Computed values

When CdZnW2O8 (space group P2) (+2.4% uniaxial strain along [100]) is calculated with GGA-PBE, the CBM effective mass is 1.62 m₀.

When a sheet of Ge2SbScSe5 (+1% biaxial strain in its plane) is calculated with GGA-PBEsol (remark: doubtful), the CBM effective mass is 0.31 m₀.

We ran PBE+D3(BJ) on GaBNP (space group P-6m2) (+1% biaxial strain in the (0001) plane, other dimensions held) and found that its CBM effective mass is 0.23 m₀.

When TiSiC<sub>2</sub> (space group P3m1) (+1% biaxial strain in the (0001) plane) is calculated with GGA-PBEsol (remark: doubtful), the CBM effective mass is 0.81 m₀.

We ran DFT-LDA on BaSrZr<sub>2</sub>O<sub>6</sub> (space group R3m) and found that its CBM effective mass is 0.56 m₀.

We ran GGA-PBEsol on ordered AlP<sub>0.75</sub>As<sub>0.25</sub> (space group Pm) (-0.75% biaxial strain in the (100) plane) (remark: doubtful) and found that its CBM effective mass is 0.32 m₀.

We ran PW91 on LiYTe2 (space group R-3m) and found that its CBM effective mass is 0.37 m₀.

When Li<sub>2</sub>H<sub>2</sub>SbCl (space group Pm) is calculated with GGA-PBE, the CBM effective mass is 0.09 m₀.